Calculated properties

Compound; Case; Functional; Remark; Maximum void radius under 15% tensile strain, atomic radii not subtracted [angstrom]; Maximum relative lateral slip of neighbor atoms at 15% strain [angstrom]
the Σ59 (553)[1-10] symmetric tilt grain boundary in fcc Cu; pulled along its normal at 0 K with the lateral lattice held, 50-site bicrystal 2.5 Å across at its narrowest with boundaries 12 Å apart, 450 eV cutoff, strain counted from the clean bicrystal's length; r2SCAN; not fully relaxed; 3.2; 2.0